| Crystal | Symmetry | Case | Functional | Remark | Result |
|---|---|---|---|---|---|
| La2Pd2Sn | Immm | - | hybrid DFT (HSE06) | - | lowest optical phonon frequency at Γ (imaginary shown as negative) 81.71 cm⁻¹ |
| Mg2Co3Ga | R-3m | +2% biaxial strain in the (0001) plane | SevenNet-l3i5 (machine-learned potential) | - | lowest optical phonon frequency at Γ (imaginary shown as negative) 96.03 cm⁻¹ |
| GeSn9 | R3m | +1.5% biaxial strain in the (0001) plane | SevenNet-l3i5 (machine-learned potential) | - | lowest optical phonon frequency at Γ (imaginary shown as negative) 17.65 cm⁻¹ |
| HfSiO4 | P63mc | on the lattice of TiSiO4 | DFT (r2SCAN) | - | lowest optical phonon frequency at Γ (imaginary shown as negative) -216.3 cm⁻¹ |
| CaZr2Ni2 | I4/mmm | on the lattice of CaZr2Ir2 | PET-OMat-S (machine-learned potential) | - | lowest optical phonon frequency at Γ (imaginary shown as negative) 106.6 cm⁻¹ |
| NaScMnCl6 | P312 | - | MACE-MPA-0 (machine-learned potential) | doubtful: it relaxed to a cell whose proportions differ from the given one's by over 8% | lowest optical phonon frequency at Γ (imaginary shown as negative) -73.76 cm⁻¹ |
| Y2GaTe | R-3m | - | DFT-PBEsol | - | lowest optical phonon frequency at Γ (imaginary shown as negative) 122.2 cm⁻¹; phonon contribution to the basal-plane electrical resistivity at room temperature 32.09 uOhm cm; ρph(300 K) along c 59.01 uOhm cm; λep 0.330; average distance an electron travels between collisions at room temperature 6.967 nm |
| Rh2In2Sn | P-3m1 | +3% biaxial strain in the (0001) plane, other dimensions held | SevenNet-l3i5 (machine-learned potential) | - | lowest optical phonon frequency at Γ (imaginary shown as negative) 67.02 cm⁻¹ |